Simulation summary

r2SCAN+rVV10 predicts that an I atom (in a molecule with no bond to the surface; bonded to C; accepting 2 H bonds from O) of intact adsorbed EtI on amorphous SiO<sub>2</sub> surface with OH at an areal density of 4.1 nm⁻² (surface coverage 0.69 nm⁻²) (remark: one small patch, and a learned potential made the glass; the surface is metastable, as it has a lower form) has an I–C bond length of 2.19 Å, a minimum H···A hydrogen-bond distance with this atom as acceptor A and O as donor of 2.70 Å and a perpendicular height above the outermost heavy atom of the adsorbate-free substrate of 0.0 Å.